DFT results

formula & case & method & remark & result \\
\hline
dissociation of adsorbed CH₃C(CH)CH₂ into adsorbed CH₃C(CH)CH and H on the Al/Sc-terminated Al₃Sc(111) surface & - & harmonic transition-state theory on RPBE//rev-vdW-DF2 & - & log10 of the forward rate constant in s⁻¹ (200 °C) 8.6; log10 of the forward rate constant in s⁻¹ (300 °C) 9.4; log10 of the forward rate constant in s⁻¹ (400 °C) 9.9; log10 of the backward rate constant in s⁻¹ (300 °C, per site at unit coverages) 5.2 \\
isolated Cl⁰–V⁰ atom pair & most stable electronic state found, E = 0 for the dissociated atoms & scalar-relativistic MP2 & not checked against measurements & interaction energy (0.2 Å apart) 7565.8 eV; interaction energy (0.25 Å apart) 4854.4 eV; interaction energy (0.3 Å apart) 3192.7 eV; interaction energy (0.35 Å apart) 2175.5 eV; interaction energy (0.4 Å apart) 1539.9 eV; interaction energy (0.45 Å apart) 1117.2 eV \\
gaseous TaO & name: tantalum monoxide & B2GP-PLYP-D3(BJ)//ωB97X-D3(BJ) & not checked against measurements & vertical ionization energy 7.88 eV; adiabatic ionization energy 7.89 eV \\
InGaZnO₄:Ge (R3m, 11.1% substitution on the Ga site, [Ge] = 1.4×10²¹ cm⁻³) & ordered uncharged dopants in a crystal with separate gallium and zinc layers, r2SCAN-optimized lattice of the undoped material, spin-orbit effects ignored & HSE06 on r2SCAN geometries & this method missed its lab check & theoretical change in the band gap (undoped host with as many electrons in jellium) -0.130 eV; rise of the absorption edge (undoped host with as many electrons in jellium) 1.257 eV; optical effective mass (undoped host with as many electrons in jellium) 0.443 m_e; unscreened plasma energy (undoped host with as many electrons in jellium) 2.06 eV \\